First-principles data

crystal	symmetry	system	theory	remark	result
the reaction SiCl3CH3* → CH3* + SiCl3* on Si/Ti-terminated Ti5Si3(0001)	-	-	harmonic transition-state theory on RPBE//rev-vdW-DF2	the program warned about an electronic state; only an estimate, as no saddle converged; the reactant is unbound in this method, so this means little	log10 of the forward rate constant in s⁻¹ (200 °C) 9.5; log10 of the forward rate constant in s⁻¹ (300 °C) 10.1; log10 of the forward rate constant in s⁻¹ (400 °C) 10.6
gas-phase ligand exchange NiH(tmeda)Cl + BH3 → NiH2(tmeda) + BH2Cl	-	tmeda: tetramethylethylenediamine	ωB97M-V//ωB97X-D3(BJ)	not checked against measurements; the saddle lies below the separated products; a ground state's spin is unsure	activation enthalpy at 298 K (from separated reactants, singlet path) 14.2 kJ/mol
hexagonal Ti	P6_3/mmc, no. 194	Ti-site Ir at the energy barrier top for 1/3[-12-10] shear on (10-10)	RPBE on r2SCAN geometries	not checked against measurements; the reference site may not be converged	segregation energy (on the site nearest the fault plane, negative if bound) -0.300 eV; segregation energy (on the lowest site near the fault, negative if bound) -0.532 eV
gaseous CoCp(C2Me2)⁺	-	quartet, cation of: (2-butyne)(cyclopentadienyl)cobalt	ωB97X-D3(BJ)	-	Hirshfeld charge on the Co atom 0.41 e; Hirshfeld charge on the cyclopentadienyl ligand 0.19 e; Hirshfeld charge on the 2-butyne ligand 0.39 e; Hirshfeld spin population on the Co atom 2.52; Hirshfeld spin population on the cyclopentadienyl ligand 0.40; Hirshfeld spin population on the 2-butyne ligand 0.08
amorphous mixed oxide of indium, gallium and zinc in the atomic proportions 1:3:2	-	O atom (bonded to 2 Ga and 1 Zn; 3.58 Å from the defect) at an O vacancy (charge 0; the missing O was bonded to 2 In and 1 Ga; nearest metals In at 1.3 Å, In at 1.8 Å, Ga at 2.9 Å, Zn at 3.3 Å and Zn at 3.5 Å)	LAK on r2SCAN geometries	such values missed their lab check; a learned potential made the glass	quadrupole coupling C_Q of ¹⁷O 5.03 MHz
α-Al2O3	R-3c	Ga on Al's site next to Ga on Al's site, charge +1, spin 1/2, about C1 symmetry, nucleus: Al with 6 O at 1.85 to 1.97 Å, 3.31 Å from the atom with the most spin	HSE06	-	net spin on the atom (in its Voronoi cell) -0.001 electrons; net s spin on the atom (in its PAW sphere) -0.001 electrons; net p spin on the atom (in its PAW sphere) -0.001 electrons
splitting of surface-bound CH3CH2OH into surface-bound CH2CH2OH and H on the ruthenium (0001) surface already carrying 1.9 cyclopentadienyl ligands per square nanometer	-	1.59 nm² surface supercell	harmonic transition-state theory on RPBE//rev-vdW-DF2	the reactant is unbound in this method, so this means little	log10 of the forward rate constant in s⁻¹ (200 °C) 2.7; log10 of the forward rate constant in s⁻¹ (300 °C) 4.3; log10 of the forward rate constant in s⁻¹ (400 °C) 5.5
cubic RuAl	Pm-3m, no. 221	vacancy-assisted Cr migration, substituting for Ru, as a complex with a vacant Ru site	PBEsol on r2SCAN geometries	not checked against measurements; an upper bound; activation energies built on it missed their lab check	migration barrier (in all three dimensions) 2.30 eV; top of the highest hop in which the guest moves (above the lowest guest-vacancy pair) 2.13 eV
amorphous mixed oxide of indium, gallium and zinc in the atomic proportions 1:1:4	-	15 O atoms (those within 4 Å of the defect) at an O vacancy holding one H (charge -1; as H on metal; the missing O was bonded to 1 In and 2 Zn; nearest metals Zn at 1.6 Å, Zn at 1.8 Å, In at 1.8 Å, Zn at 2.8 Å and In at 2.9 Å)	r2SCAN	not checked against measurements; a learned potential made the glass; metals trap two of the electrons, and in HSE06 such forms are almost never as stable as charge +1; without the cell's charged background, about 0.2 eV higher per unit of positive charge	mean initial-state O 1s binding-energy shift (relative to the same atoms without the defect) -0.16 eV
acid hydrolysis of the Si–O bond in the SiGe cluster model SiH2(GeH3)-OH by aqueous H3O⁺	-	microsolvated by 3 extra waters, 1 mol/L etchant, associative route	r2SCAN-D4/SMD//B3LYP-D4	this method missed its lab check; the change with temperature is unreliable; probably too high, as the hydronium must stay beside the bond	log10 of the Eyring rate per bond in s⁻¹ (80 °C, 1 mol/L of etchant) 4.1; log10 of the Eyring rate per bond in s⁻¹ (160 °C, 1 mol/L of etchant) 4.2
α-cristobalite SiO2(101) slab bearing 4.9 single silanols (≡Si-OH) per square nanometer of surface	-	band of the Si-O stretch of OH bonded to Hf and Si (mixed with the torsion of OH bonded to Si; 2 modes per cell) at the reacting site before the step Hf-O-H* + HfCl4 → Hf-O-HfCl3* + HCl (earlier: HfCl4 binds at O-H and loses Cl as HCl, then H2O replaces the grafted group's Cl with OH, releasing HCl (three times)), 1.6 nm² supercell	r2SCAN+rVV10	such values missed their lab check in r2SCAN+rVV10	harmonic wavenumber (intensity-weighted mean) 843 cm-1; harmonic wavenumber with D in place of H 779 cm-1
tetragonal Sn	I4_1/amd, no. 141	β-Sn-type lattice, uniaxial tension in the [001] direction, transverse and shear stresses relaxed	PBEsol	past the first instability in r2SCAN	true tensile stress (at 17.5% tensile strain) 5.04 GPa; true tensile stress (at 20% tensile strain) 4.88 GPa
a-GaZnO (Ga:Zn = 5:1)	-	O atom (bonded to 3 Ga; 3.04 Å from the defect) at an O vacancy (charge 0; the missing O was bonded to 3 Ga; nearest metals Ga at 1.4 Å, Ga at 1.6 Å, Ga at 2.6 Å, Ga at 3.3 Å and Ga at 3.3 Å)	r2SCAN	not checked against measurements; a learned potential made the glass; includes a lasting rearrangement of the glass; with the core hole its sign may differ	initial-state O 1s binding-energy shift (relative to its element's mean in the defect-free film) -0.25 eV; initial-state O 1s binding-energy shift (relative to the same atom without the defect) -0.15 eV
beta-Si3N4	-	Ge(Si)–Ge(Si) pair, N↑ − N↓ equivalent to 1 μB at q = -1 and 0 μB at q = -2, higher-lying local minimum at q = -2	r2SCAN	one charge is never the lowest (negative U); such values missed their lab check	relaxation energy (charge -1, from the geometry of charge -2) 1.56 eV; Huang Rhys factor (charge -1, from the geometry of charge -2) 40; effective phonon energy (charge -1, along the -1/-2 configuration coordinate) 36 meV; relaxation energy (charge -2, from the geometry of charge -1) 1.24 eV; Huang Rhys factor (charge -2, from the geometry of charge -1) 28; effective phonon energy (charge -2, along the -1/-2 configuration coordinate) 39 meV
amorphous In2O3 (a-In2O3)	-	O atom (of those within 4 Å) whose 1s level changes most at an O vacancy holding one H (charge -1; with two electrons trapped on metals)	LAK on r2SCAN geometries	such values missed their lab check; a learned potential made the glass; most sites may ionize in a larger cell; some sites aren't minima in HSE06; some sites include a lasting rearrangement of the glass; most sites are probably less stable than at charge +1	size of the quadrupole coupling C_Q of ¹⁷O (mean over 9 sites) 3.13 MHz; size of the quadrupole coupling C_Q of ¹⁷O (lowest of 9 sites) 1.44 MHz; size of the quadrupole coupling C_Q of ¹⁷O (highest of 9 sites) 4.54 MHz; scatter (1σ) of the size of the quadrupole coupling C_Q of ¹⁷O (over 9 sites) 1.12 MHz; size of the quadrupole coupling C_Q of ¹⁷O (mean over the 5 sites where it's bonded to 3 In) 3.51 MHz; size of the quadrupole coupling C_Q of ¹⁷O (mean over the 4 sites where it's bonded to 4 In) 2.66 MHz
transition state for the gas-phase protolysis reaction Al(C2H5)(NH2)2 + NH3 → Al(NH2)3 + C2H6	-	singlet PES	ωB97X-D3(BJ)	-	magnitude of the imaginary frequency 1495 cm-1; Al-H distance (additional bond between the two reactants) 1.79 Å; Al-H Mayer bond order (additional bond between the two reactants) 0.17; total Hirshfeld charge on the first reactant's atoms -0.05 e
Σ11 (332)[1-10] symmetric tilt grain boundary in rock-salt HfN	-	-	RPBE	not checked against measurements; may depend on the cell's size	grain boundary energy 1.414 J/m²
an O vacancy with added 2 H near the interface of amorphous SiO2 on amorphous InGaZnO4	-	6.3 Å into the amorphous InGaZnO4 from interface 2	r2SCAN	one site in one model; an unsure charge correction; a lower structure may be missing; the passivant doesn't stay bonded at the defect; includes a wider rearrangement of the stack; its depth differs with its charge; not checked against measurements	passivation reaction energy (negative if exothermic) exchanging atoms with H2 molecules (Fermi level at mid-gap of amorphous InGaZnO4) -2.80 eV
Rh(CH2CHCH2)(CO)2(ad) → Rh(CH2CHCH)(CO)2(ad) + H(ad) on Al/Rh-terminated RhAl(110) precovered with CH3 at 5.9 × 10¹⁴ cm⁻²	-	1.01 nm² surface supercell	optB88-vdW//rev-vdW-DF2	the same calculation in rev-vdW-DF2 missed its lab check on clean surfaces' barriers; the barrier may be too high, as the path starts above the reactants' lowest state; the layer rearranges into a higher form than its reference, and a lower one may exist	activation barrier from the adsorbed reactant 1.77 eV; energy of the transition state relative to the gas-phase reactant -0.34 eV; energy of the transition state less that on the clean surface, both relative to the gas 1.37 eV
tetragonal Al3Zr	I4/mmm, no. 139	self-supporting film (orientation (110), thickness 0.42 nm), D0₂₃ structure, symmetric 3-layer slab ending in Al layers on each face	PBEsol on rescaled r2SCAN geometries	this method missed its lab check on elements' work functions; partly reconstructed from the ideal cut	work function 4.35 eV
Pd in place of one Al atom in the top plane of the Al/Co-terminated CoAl(110) surface	-	-	BEEF-vdW on rescaled rev-vdW-DF2 geometries	the same calculation in rev-vdW-DF2 missed its lab check on pure metals	substitution energy (Pd taken from solid Pd, Al returned to solid Al) 1.42 eV; segregation energy (from the like site 4.1 Å deep, negative if this site is favored) -0.77 eV
SrTiO3/SrHfO3 superlattice (perovskite structure, (110) orientation)	-	m = 1, n = 3 alternating cation planes, zero-stress cell, space group P21, pseudocubic axes with a ≤ b, one domain, 0 K, fixed strain	r2SCAN+rVV10 with PBEsol's Born charges and ε∞	not checked against measurements; the cell is polar, so this may be a frozen ferroelectric's response; omits the quantum motion that keeps real SrTiO3 non-polar	permittivity between fields of ±1 MV/cm (normal to the layers) 37.2; polarization induced by 1 MV/cm (normal to the layers) 3.21 μC/cm²; energy density stored at 1 MV/cm (normal to the layers) 1.60 J/cm³
MgO(100), clean surface	-	band of the symmetric C-H stretch of CH3 bonded to Mg and Si (one mode per cell) at the reacting site after the step SiMe3(NMe2) → SiMe3* + NMe2*, 1.4 nm² supercell	HSE06-D3(BJ)	the product may have lower forms	mean length of the stretching bonds 1.095 Å
a-GaZnO (Ga:Zn = 1:1)	-	Ga atom (bonded to 4 O; 3.50 Å from the defect) at an O vacancy holding one H (charge +1; as H on metal; the missing O was bonded to 2 Ga and 1 Zn; nearest metals Ga at 1.5 Å, Ga at 2.1 Å, Zn at 2.3 Å, Ga at 3.3 Å and Ga at 3.4 Å)	LAK on r2SCAN geometries	such values missed their lab check; a learned potential made the glass; the sign means little, as η is near 1	quadrupole coupling C_Q of ⁷¹Ga 9.7 MHz
Pca2₁ Hf0.75Zr0.25O2 with 6.25% Mg on cation sites, compensated by vacancies on 3.12% of O sites	-	at zero stress, single quasirandom Hf23Zr7Mg2O62 supercell without domain walls, tensor axes: 1 long axis, 3 along P (P = 0 in fluorite)	PBEsol	not checked against measurements	elastic constant C44 74 GPa; elastic constant C55 77 GPa; elastic constant C66 103 GPa
gaseous PbF4	-	name: lead tetrafluoride	binary-encounter-Bethe (BEB) theory on G0W0 levels//ωB97X-D3(BJ)	this method missed its lab check; too low, as an outer core shell is left out	peak total electron-impact ionization cross section 7.78 Å²
bare W(110)	-	C atom (bonded to 3 H and N, and to W of the surface) of intact adsorbed Ta(NMe2)5, coverage 0.88 per nm²	r2SCAN ΔSCF on r2SCAN+rVV10 geometries	not checked against measurements; partly dissociated, with a bond stretched by over 18%; at best metastable, as a reacted form is lower	core-level C 1s binding-energy shift (relative to C bonded to 3 H and N in gaseous Ta(NMe2)5, after adding the adsorbate-free surface's work function) -0.47 eV; initial-state part of the C 1s shift (relative to C bonded to 3 H and N in gaseous Ta(NMe2)5, after adding the adsorbate-free surface's work function) 2.27 eV; final-state (screening) part of the C 1s shift (relative to C bonded to 3 H and N in gaseous Ta(NMe2)5, after adding the adsorbate-free surface's work function) -2.74 eV
reaction Rh(EtCp)(cod)* → Rh(EtCp)* + cod* on Rh(211) precovered with 7.9 O per nm²	-	1.78 nm² cell, cod: 1,5-cyclooctadiene	RPBE//rev-vdW-DF2	the layer rearranges into a higher form than its reference, and a lower one may exist; the clean surface was searched harder than the layer; DFT didn't follow the whole path; it binds differently on the clean surface; the clean surface's value is doubtful	energy of the transition state less that on the clean surface, both relative to the gas 1.69 eV
C-doped BP (F-43m, 3.12% of B sites substituted, 1.3×10²¹ cm⁻³)	-	neutral dopants in a periodic supercell, undoped r2SCAN lattice parameters, without SOC	TASK on r2SCAN geometries	not checked against measurements	spectral weight kept by the unfolded band (at the Fermi surface) 61 %; share of the band on C (at the Fermi surface) 7.8 %; share of the band on the replaced atom before doping (at the Fermi surface) 1.2 %
a free-standing (001) film of 6 cation layers cut from polar orthorhombic (Pca21) ZrO2	-	polar axis c, 1×2 cell, with 2 × (OH⁻ added on the positive face and H⁺ added on the negative face), doped with 2 Y for Zr and 1 O vacancy per 53 Å² cell, dopants in the outermost cation layer at the polarization's positive face	r2SCAN+rVV10	not checked against measurements; includes a lasting rearrangement of the host; sensitive to the arrangement of H	change on doping in the vacuum-level step (polarization's positive face minus polarization's negative face) 0.20 eV
gaseous Zr(NMe2)3(SMe)	-	name: tris(dimethylamido)(methanethiolato)zirconium	binary-encounter-Bethe (BEB) theory on Hartree-Fock orbitals with an ωB97M-V threshold	not checked against measurements	peak total electron-impact ionization cross section 33.9 Å²; electron energy at the peak of the ionization cross section 74 eV
Hf0.5Zr0.5O2 in the tetragonal P42/nmc structure with Ba replacing 6.25% of the cations, charge-balanced by vacancies on 3.12% of the O sites	-	ε_xx = ε_yy = 0% referred to the polar phase's (111) plane, this phase's own lowest-energy orientation, one SQS realization, Hf15Zr15Ba2O62	PBEsol	the same calculation in r2SCAN+rVV10 missed its lab check; the tetragonal cell is distorted, and is tetragonal only on average	mean static permittivity (at fixed strain) 30.4; static permittivity normal to the film (at fixed strain, with its fourfold axis at about 55° to the film's normal) 29.9; lowest principal static permittivity (at fixed strain) 25.6; middle principal static permittivity (at fixed strain) 30.5; highest principal static permittivity (at fixed strain) 35.2